* tetragonal rutile tin(IV) oxide(110): DFT-r2SCAN γ_surf 1.4 J/m²
* TiNb2Cu in P4/nmm, (111) surface: DFT-r2SCAN γ_surf 2.1 J/m²
* AgSn2SbTe2Se2 in Cmmm, (100) surface: r2SCAN+rVV10 γ_surf 0.3 J/m²
* Fe₂CoPt(102) in #123: DFT-r2SCAN γ_surf 2.1 J/m²
* HoNiZnSi2 in I-4m2, (112) surface, no spin: DFT-r2SCAN γ_surf 1.5 J/m²
* LiCa₂SbO(101) in #123: r2SCAN+rVV10 γ_surf 0.9 J/m²
* Na3Ca4(N3)3F8 in C2/m, (11-1) surface: DFT-r2SCAN γ_surf 0.4 J/m²
* BeNb₂O₄(0001) in #194: DFT-r2SCAN γ_surf 1.0 J/m²
* KZn₂Sb₂(105) in #139: DFT-r2SCAN γ_surf 0.3 J/m²
* RbBaSb(001) in #62: DFT-r2SCAN γ_surf 0.3 J/m²
* Cs₅SiBiAs₂(102̄) in #11: DFT-r2SCAN γ_surf 0.2 J/m²
* Pt₄SeS₃(011) in #3: DFT-r2SCAN γ_surf 1.1 J/m²
* C40 tantalum disilicide(101̄0): r2SCAN+rVV10 γ_surf 2.7 J/m²
* Li₂Mg₁₂ScAlO₁₆(001) in #47: r2SCAN+rVV10 γ_surf 1.2 J/m²
* Rb₂Zn₂As₂Br(001) in #139: DFT-r2SCAN γ_surf 0.3 J/m²
* Mn₃Co₃Ge₂As(112̄1) in #189: DFT-r2SCAN γ_surf 1.2 J/m²
* Li₂In₃Ge₃(0001) in #185: DFT-PBEsol γ_surf 0.6 J/m²
* MgMoN₂(101̄0) in #194: DFT-r2SCAN γ_surf 2.6 J/m²
* sperrylite (platinum diarsenide), (210) facet: DFT-r2SCAN (remark: may be polar) γ_surf 1.5 J/m²
* Sc4SiB4S in P-6m2, (11-20) surface: DFT-r2SCAN γ_surf 1.6 J/m²
* Zr₃SnO₈(112) in #121: DFT-r2SCAN γ_surf 1.3 J/m²
* InAlF₄(010) in #9: DFT-r2SCAN γ_surf 0.5 J/m²
* PdAgAu₂(212) in #123: DFT-r2SCAN γ_surf 1.2 J/m²
* GaSn7 in P-43m, (111) surface: DFT-r2SCAN γ_surf 0.7 J/m²